{"compound": "As2O3 (arsenic trioxide)", "space_group": "C2", "system": "2D sheet, layer count 3", "method": "BEEF-vdW", "hole mass (harmonic mean over directions) [m_e]": 1.127}
{"compound": "Zn2HgS3", "space_group": "Cmc21", "method": "DFT (LDA)", "hole mass (harmonic mean over directions) [m_e]": 0.256}